DFT results

- InHS (P-1, no. 2), neutral V(H) defect, 24 atoms per supercell: vdW-DF-cx (remark: doubtful: differences from other cells or methods may come from unequal k-meshes, smearings or other settings) largest spin moment on one atom 0.354 μB
- IrPd2Te6 (P-31m), neutral Pd vacancy, 27-atom cell, from the pure elements: PET-MAD-S 1.6 (machine-learned potential) defect formation energy 1.29 eV
- Ca4Au2Ge(0001) (R-3m, no. 166), film 16.5 angstroms in thickness: PET-OMat-S (machine-learned potential) surface energy 0.38 J/m²
- Ti6CSb2 (P-62m, no. 189), neutral N(i) defect, 27 atoms per supercell, pure elements as reference: GGA-PBEsol defect formation energy -2.05 eV